clean rutile TiO2 (110) surface, ordered monolayer of the thiol C6HF5S (R-SH → RS* + H*, R = pentafluorophenyl, H* on a surface anion), 2-molecule cell, 3.49 molecules/nm²; optB88-vdW on rev-vdW-DF2 geometries (remark: not checked against measurements; sensitive to the slab's thickness; not every molecule is bonded to the surface; protons moved, so the layer isn't quite the equation's product); average reaction energy per adsorbate (uncoated surface and gas as reference, negative = favourable): -1.25 eV